Calculated properties

At the r2SCAN+D3(BJ) level, CaVI4 (space group P2/m) shows a hole conductivity effective mass (directional harmonic mean) of 2.621 m₀, an isotropic shear modulus μ (Hill approximation) of 9.67 GPa, an E_Hill of 24.25 GPa, a largest local spin magnetic moment μ_spin of 2.673 Bohr magnetons and an isotropic Poisson ratio (VRH) of 0.253. At the DFT (PBEsol) level, ScBiO2 (space group R-3m) shows an average volume per atom of 15.8 Å³/atom. At the r2SCAN-L level, VSCl (space group C2/m) (-0.8% uniaxial strain along [010]) (remark: doubtful: the average over energy may be far from the value at the Fermi level itself, and can even change the other way) shows an electronic density of states near the Fermi level (within about 0.2 eV) of 0.650 states/eV per atom. At the r2SCAN meta-GGA level, TiAg5 (space group Cmmm) shows a magnetization M of 0.27 μB/atom. According to HISS, a sheet of WMoS3Se has a calculated energy gap of 2.23 eV. According to PET-OMat-S (machine-learned potential), Mg4Pt2Ag (space group R-3m) (-2.4% biaxial strain in the (0001) plane) has an average volume per atom of 18.0 Å³/atom. According to GLLB-SC, LiCd2GaS4 (space group I-4) (+3% biaxial strain in the (001) plane) has an electron effective mass of 0.24 m₀. At the DFT-LDA level, ZrTiO4 (space group Pmmm) (+1.2% uniaxial strain along [010]) shows a hole conductivity effective mass (directional harmonic mean) of 2.351 m₀.